{"compound": "TaN(001)/a-HfO2/TaN(001) stack", "system": "Ta atom (bonded to 5 N at 2.13 to 2.26 Å; in the electrode's outer plane) in a stack", "method": "r2SCAN ΔSCF", "remark": "atoms' shifts narrowly missed their lab check; one small model of the interface", "Ta 4f chemical shift with respect to TaF5 vapour (solid's binding energy from the Fermi level, vapour's from the vacuum level) [eV]": -11.97, "Ta 4f binding energy shift relative to the average peak position in the electrode interior [eV]": -0.21}
{"compound": "monoclinic HfO2(001) between TaC(001) electrodes", "system": "Ta atom (bonded to 5 C at 2.16 to 2.29 Å and 1 Hf at 3.08 Å; in the electrode's outer plane) in a stack", "method": "r2SCAN ΔSCF", "remark": "atoms' shifts narrowly missed their lab check; one small model of the interface", "Ta 4f chemical shift with respect to TaF5 vapour (solid's binding energy from the Fermi level, vapour's from the vacuum level) [eV]": -12.37, "Ta 4f binding energy shift relative to the average peak position in the electrode interior [eV]": -0.39}
{"compound": "amorphous SiO2 layer between (001)-oriented TaN electrodes with an additional 4.0 oxygen atoms per square nanometre", "system": "mean line of the regular Ta atoms inside the electrode in a stack", "method": "r2SCAN ΔSCF", "remark": "one small model of the interface", "Ta 4f chemical shift with respect to TaF5 vapour (solid's binding energy from the Fermi level, vapour's from the vacuum level) [eV]": -11.82}